[r²SCAN] Zr2SeS2 (Cc): average volume per atom = 21.1 A^3/atom
[r²SCAN] K2PbO3 (Cmc21, No. 36): static dielectric constant = 8.5
[r²SCAN] Hf3Ta4Pd (P4/mmm, No. 123): formation energy from the elements = -0.14 eV/atom
[r2SCAN+rVV10] KCuZrSe3 (Cmcm, No. 63): formation energy from the elements = -1.32 eV/atom
[r²SCAN] TiGe (Pnma): average volume per atom = 15.9 A^3/atom
[HSE06] CuCrF6 (P-1, No. 2): calculated energy band gap = 3.08 eV
[r²SCAN] ScCuAsBr (P-3m1, No. 164): average volume per atom = 21.7 A^3/atom
[r²SCAN] Li2CuAlAs2 (P-4m2, No. 115), gap: HSE06, wavelength: 589, thickness: 500: calculated Kane energy at the minimum direct band gap = 2.22 eV
[PBEsol] AcH2 (Fm-3m): room-temperature resistivity = 15.3 μΩ-cm
[PBEsol] ScPdAl5 (P4/mmm): formation energy from the elements = -0.54 eV/atom
[r²SCAN] FeCu2P2 (C2/m): formation energy from the elements = -0.01 eV/atom
[HSE06] ordered Ba0.5Sr0.5S (R-3m, No. 166): net magnetization = 0.00 μB per atom